Formula	System	Functional	Remark	Orders of magnitude in uptake-rate ratio, oxidized W over HfO2, at 150 °C	Orders of magnitude in uptake-rate ratio, oxidized W over HfO2, at 250 °C	Orders of magnitude in uptake-rate ratio, oxidized W over HfO2, at 350 °C
natively oxidised tungsten (modelled by amorphous WO3 with 4.1 OH per square nanometre) against amorphous HfO2 with 6.7 OH per square nanometre	initial uptake of tetrakis(dimethylamido)hafnium after the inhibitor bis(dimethylamino)dimethylsilane (100 Pa; a layer with a one-molecule gap in each cell wherever it stays), precursor pressure of 10 Pa	transition-state theory on HSE06-D3(BJ)//r2SCAN+rVV10 (no better than guessing on published processes)	r2SCAN+rVV10 missed its lab check on sticking probabilities; first steps on ideal surfaces, not a film's selectivity; one patch of a glass that a learned potential made; this approach missed its lab check on selectivity; uptake on HfO2 may be too high; uptake on oxidised W may be too low	-7.8	-7.9	-7.8